Task: estimate the r2SCAN result for PbB<sub>2</sub>SnO<sub>6</sub> (space group R-3) (+3% uniaxial strain along [0001], other dimensions held).
Answer: calculated E<sub>g</sub>^dir 4.609 eV

Q: What does B3PW91 give for Cd2Mg2S3Te (space group R3m)?
A: The calculated E<sub>g</sub>^dir is 1.518 eV.

Task: estimate the CAM-B3LYP result for Ge<sub>3</sub>Si<sub>2</sub> (space group R-3m) (+4.5% biaxial strain in the (0001) plane, other dimensions held).
Answer: calculated E<sub>g</sub>^dir 2.868 eV, ΔE vs. the undeformed cell 56.03 meV atom⁻¹ and mean biaxial stress (tension positive) 8.330 GPa

Q: What does PBEsol give for MgCaS<sub>2</sub> (space group R-3m)?
A: The calculated E<sub>g</sub>^dir is 3.612 eV.

Task: estimate the PBEsol result for MgZnGeS4 (space group I-4) (-2.4% uniaxial strain along [110]).
Answer: calculated E<sub>g</sub>^dir 2.254 eV

Measurements on B (amorphous) find a smallest direct gap of 1.38 eV (film, from spectral dependence of imaginary permittivity, optical constants).
Task: estimate the r²SCAN0 result for α-elemental boron (space group R-3m) (+0.75% uniaxial strain along [11-20]).
Answer: calculated E<sub>g</sub>^dir 3.270 eV

In the lab, Y2S3 (monoclinic, P21/m) shows a band gap of 2.58 eV.
Task: estimate the GW (G0W0 from r²SCAN) result for Y<sub>2</sub>S<sub>3</sub> (yttrium sesquisulfide) (space group P-3m1).
Answer: calculated E<sub>g</sub>^dir 3.357 eV

Task: estimate the r²SCAN+D3(BJ) result for TiZrSnS<sub>6</sub> (space group Cm) (-0.8% biaxial strain in the (001) plane).
Answer: calculated E<sub>g</sub>^dir 0.918 eV

Experimentally, unstrained ZnS (zinc blende, F-43m) has a band gap of 3.68 eV (direct, bulk).
Q: What does GW (G0W0 from HSE06) give for zinc-blende ZnS (space group F-43m) (-2% biaxial strain in the (110) plane)?
A: The calculated E<sub>g</sub>^dir is 3.899 eV.

Task: estimate the r2SCAN result for MgCd5S6 (space group R3) (on the lattice of MgCd5Se6).
Answer: calculated E<sub>g</sub>^dir 1.602 eV

Q: What does HSE06 give for Rb<sub>5</sub>NaO<sub>2</sub>Te (space group P4/mmm)?
A: The calculated E<sub>g</sub>^dir is 1.630 eV.

Q: What does M08-HX give for Sc<sub>2</sub>GaAlN<sub>4</sub> (space group P4/mmm)?
A: The calculated E<sub>g</sub>^dir is 4.777 eV.

Task: estimate the Hartree-Fock result for BS (boron monosulfide) (space group P-3m1).
Answer: calculated E<sub>g</sub>^dir 11.35 eV

Task: estimate the vdW-DF-C09 result for tetragonal CHN (space group I4mm) (at 6 GPa).
Answer: calculated E<sub>g</sub>^dir 4.635 eV

Experiment gives unstrained Mg2SiO4 (forsterite, Pnma) an optical gap of 7.5 eV (single crystal, onset of absorption, possibly excitonic, band gap may be higher, optical transmission).
Task: estimate the evGW0@r²SCAN result for Mg<sub>2</sub>SiO<sub>4</sub> (dimagnesium silicate) (space group P-3m1) (+0.5% biaxial strain in the (0001) plane).
Answer: calculated E<sub>g</sub>^dir 8.025 eV

Q: What does PBEsol give for tetragonal PbGe₂SSeTe (space group I4mm)?
A: The calculated E<sub>g</sub>^dir is 0.529 eV.